Calculated properties

- NaScSiO<sub>4</sub> (space group Pnma, No. 62): r²SCAN energy above hull 0.0 meV/atom, cohesive energy 6.19 eV/atom, density 3.25 g/cm³